Simulation summary

## (2×1)-reconstructed Si(100) surface with each dimer atom capped by a single H, band of the symmetric Ru-C stretch of CH bonded to two C and Ru (mixed with the motion of the slab's own bonds; one mode per cell) at the reacting site after the step Si-H* + Ru(EtCp)(dmpd) → Si-Ru(EtCp)* + Hdmpd (dmpd = 2,4-dimethylpentadienyl), 1.2 nm² surface cell
DFT (PBEsol) results
remark: the product may have lower forms
mean internuclear distance r of the bonds taking part in the stretch: 2.127 Å

## β-Si3N4(0001) with 6.0 NH2 and 6.0 NH per nm², band of the antisymmetric Si-N stretch of NH bonded to two Si (one mode per cell) at the reacting site after the step N-H* + SiPh(OMe)3 → N-SiPh(OMe)2* + MeOH, 1.5 nm² cell
r2SCAN+rVV10 results
remark: the product may have lower forms
mean internuclear distance r of the bonds taking part in the stretch: 1.709 Å
axial component of the bond's Cartesian interatomic force constant: 20.7 eV/Å²

## α-cristobalite SiO2(101) surface with 4.9 single silanol groups per nm², band of the antisymmetric Mo-Cl stretch of Cl bonded to Mo (the lower in wavenumber of 2 such; one mode per cell) at the reacting site before the step O-MoCl4* + AlMe3 → O-MoMeCl3* + AlMe2Cl (earlier: MoCl5 binds at O-H and loses Cl as HCl), 1.6 nm² surface cell
r2SCAN+rVV10 results
mean internuclear distance r of the bonds taking part in the stretch: 2.293 Å
axial component of the bond's Cartesian interatomic force constant: 11.0 eV/Å²

## zinc-blende ZnS(110) slab bearing two intact H2S, one SH and one H for every three surface Zn atoms, band of the less bonded S-H stretch of hydrogen-bonded SH2 bonded to Zn (one mode per cell) at the reacting site before the step S-H* + HfCl4 → S-HfCl3* + HCl, 1.2 nm² surface cell
rev-vdW-DF2 results
mean internuclear distance r of the bonds taking part in the stretch: 1.379 Å

## bare (0001)-oriented Ru, band of the symmetric Ru-C stretch of CH2 bonded to C and three Ru (mixed with the skeletal bend at Ru bonded to C and 9 Ru; 2 modes per cell) at the reacting site after the step ZnEt* → Zn* + Et* (earlier: ZnEt2 dissociates at its bond to Et), 1.0 nm² surface cell
DFT (PBEsol) results
remark: the product may have lower forms
mean internuclear distance r of the bonds taking part in the stretch: 2.177 Å

## amorphous InGaZnO4 surface carrying 6.9 × 10¹⁴ OH/cm², band of the O-H stretch of hydrogen-bonded OH bonded to Ga and In (the lower in wavenumber of 2 such; one mode per cell) at the reacting site after the step O-H* + O-WF5* → (O)2WF4* + HF (earlier: WF6 binds at O-H and loses F as HF), 1.2 nm² surface cell
DFT (PBEsol) results
remark: one small patch, and a learned potential made the glass; the product may have lower forms
mean internuclear distance r of the bonds taking part in the stretch: 1.014 Å

## bare buckled-dimer Ge(100)-p(2×2) surface, band of the antisymmetric C-H stretch of CH2 bonded to C and N (the lower in wavenumber of 2 such; one mode per cell) at the reacting site after the step Hf(NEtMe)4 → Hf(NEtMe)3* + NEtMe*, 1.3 nm² surface cell
DFT (PBEsol) results
remark: another conformer than in r2SCAN+rVV10; the product may have lower forms
mean internuclear distance r of the bonds taking part in the stretch: 1.113 Å